DFT results

* ScAgGa2 in Cmcm: r²SCAN volume 17.8 Å³/atom
* La-Sc-Ag-Sn compound LaScAg₂Sn₂ in P3m1: r²SCAN states at the Fermi level per eV per atom of its element (La 5d) 0.30, states at the Fermi level per eV per atom of its element (La 4f) 0.023, states at the Fermi level per eV per atom of its element (Sc 3d) 0.43, states at the Fermi level per eV per atom of its element (Ag 4d) 0.031, states at the Fermi level per eV per atom of its element (Sn 5s) 0.005, states at the Fermi level per eV per atom of its element (Sn 5p) 0.088
* SrLaPd2As2 in P-3m1: r²SCAN (remark: metallic, and in good metals electrons carry most of the heat) electronic thermal conductivity by Wiedemann Franz at 300 K 33 W/(m K), bulk over shear modulus 2.23, longitudinal sound speed 4.31 km/s, transverse sound speed 2.28 km/s, mean sound speed 2.55 km/s, Debye temperature 267 K, minimum lattice thermal conductivity 0.61 W/(m K)
* Sc₃CSe₂ in C2/m: r²SCAN interband ε2 (3 eV) 7.8, interband ε2 (5 eV) 11
* Sr₂Au₄GaSi₃ (strontium gold gallium silicide) in P4̄m2: r²SCAN volume 20.2 Å³/atom
* Ho₇Co₄InGe₁₂ (holmium cobalt indium germanide) in P4/m: r²SCAN reflectance (450 nm) 48 %, reflectance (550 nm) 52 %, reflectance (633 nm) 51 %, reflectance (650 nm) 51 %
* Sr₃Al₂Si₃ (strontium aluminum silicide) in Cmcm: r²SCAN permittivity at 633 nm (ε1) 7.3, permittivity at 633 nm (ε2) 13
* Rb₂Co₃S₄ (rubidium cobalt sulfide) in Ibam: r2SCAN shifted to the HSE06 gap onset of direct absorption at 1 per μm 2.82 eV, calculated onset above band gap 0.21 eV, onset of direct absorption at 10 per μm 2.82 eV, direct absorption at 589 nm 0.00 per μm, efficiency of an ideal solar cell 0.5 μm thick by direct absorption 6.2 %